Task: estimate the DFT (PBEsol) result for MnMgP (100) [#129] (film thickness 3.7 Å).
Answer: WF 3.92 eV

Task: estimate the BEEF-vdW result for Zn₄Rh₂Y (100) [#136] (film thickness 3.7 Å) (remark: doubtful).
Answer: WF 4.19 eV

Task: estimate the GAM result for Zr substituting for Ti (next to 3 In, 8 Pd and 3 Ti) in Ti2Pd3In [P-3m1] (1 in 12).
Answer: electronic density of states near the Fermi level (within about 0.4 eV) 1.163 states/eV per atom

Q: What does DFT (r2SCAN) give for RhLa₃Se₂ (001) [#139] (film thickness 8.9 Å)?
A: The electronic density of states near the Fermi level (within about 0.2 eV) is 0.651 states/eV per atom.

Q: What does DFT (LDA) give for TlBeBr₃ (001) [#12] (film thickness 21.7 Å)?
A: The E_vac − E_CBM is 3.20 eV.

Q: What does HSE06+D3 give for a nanosheet of CBiO₃ [#166] (1L)?
A: The cleaving energy is 0.26 J/m2.

Task: estimate the DFT (LDA) result for a (101̄1)-oriented film of Ag₂Pt (parent-cubic {511} orientation, thickness of about 11 Å, with replacement of the outermost silver by gold).
Answer: electronic density of states near the Fermi level (within about 0.2 eV) 0.403 states/eV per atom

Q: What does PBEsol+U give for CuBa₂F₆ [#64]?
A: The net magnetization is 0.11 Bohr magnetons per atom.

Task: estimate the hybrid DFT (HSE06) result for a vanadium atom occupying a Ti lattice site (site 1 of 3) in Mo₂Ti₅C₇ [#166] (dopant: V, 20%).
Answer: electronic density of states near the Fermi level (within about 0.4 eV) 0.207 states/eV per atom

Task: estimate the MS-PBEl result for a nanosheet of AlAsSiS [#156] (3 monolayers).
Answer: electron effective mass m* 0.73 mₑ

Q: What does HISS+SOC give for CuPt₂ (100) [#62] (film thickness 7.6 Å)?
A: The electronic density of states near the Fermi level (within about 0.2 eV) is 0.537 states/eV per atom.

Task: estimate the DFT (PBEsol) result for Sb substituting for Pd (site 2 of 2) in TiAl3-type Pd3In [I4/mmm] (1 in 24).
Answer: electronic density of states near the Fermi level (within about 0.4 eV) 0.480 states/eV per atom

Q: What does DFT (r2SCAN) give for Bi substituting for S in Mg2AgInS4 [I-42m] (5% Bi)?
A: The unit cell dimension a is 5.837 angstrom, the unit cell dimension c is 11.33 angstrom, the average distance from the dopant site to its 4 nearest neighbors is 2.827 angstrom and the lattice volume change on a per-atom basis is 2.130 %.

Task: estimate the DFT (PBEsol) result for InAgAu₂ (100) [#119] (film thickness 6.1 Å).
Answer: electronic density of states near the Fermi level (within about 0.2 eV) 0.387 states/eV per atom

Q: What does DFT (r2SCAN) give for V₃C₂ [#127]?
A: The atomic volume is 9.2 Å³ per atom.

Task: estimate the hybrid DFT (HSE06) result for a Se atom occupying a S lattice site (Se_S) in AgPd₂S₃ [#164] (substituted fraction x = 1/18).
Answer: theoretical largest energy gap near the Fermi level 0.496 eV and theoretical gap between the highest occupied and lowest unoccupied levels 0.496 eV

Task: estimate the HISS result for a neutral Mo vacancy (15-fold site) in Mo4Fe3 [Cmmm] (42-atom cell).
Answer: electronic density of states near the Fermi level (within about 0.4 eV) 0.501 states/eV per atom, spin polarization around the Fermi energy 0.41 %, net μ_spin per cell 1.543 μ_B and largest on-site spin moment 3.094 μ_B

Task: estimate the DFT (r2SCAN) result for a Mo atom occupying a Zn lattice site (Mo_Zn) in ZnTe [#216] (substituted fraction x = 1/16) (remark: doubtful).
Answer: theoretical largest energy gap near the Fermi level 1.020 eV
In experiments on undoped ZnTe (F-43m), the band gap is 2.26 eV (298 K).

Task: estimate the SevenNet-0 (machine-learned potential) result for CrMoW₂N₄ (112̄0) [#187] (film thickness 7.0 Å).
Answer: specific surface energy 1.12 J/m2

Task: estimate the hybrid DFT (HSE06) result for Y substituting for Pt (next to 6 Te) in mitrofanovite Pt3Te4 [R-3m] (1 in 21).
Answer: electronic density of states near the Fermi level (within about 0.4 eV) 0.304 states/eV per atom

Q: What does PET-OMat-S (machine-learned potential) give for CoY₃Te [#11]?
A: The B0 is 56 GPa.

Q: What does DFT (LDA) give for VPd5Cu4 [P4/mmm]?
A: The net magnetization is 0.15 Bohr magnetons per atom.

Q: What does DFT (r2SCAN) give for a nanosheet of AlSe [#186] (4 monolayers)?
A: The E_vac − E_CBM is 3.92 eV.

Task: estimate the HSE12 result for Y2Au2ZnHg2 [Cm].
Answer: electronic density of states near the Fermi level (within about 0.4 eV) 0.375 states/eV per atom and mixing enthalpy with respect to C2/m Y₂Au₂Zn₃ and C2/m Y₂Au₂Hg₃ -7.843 meV/atom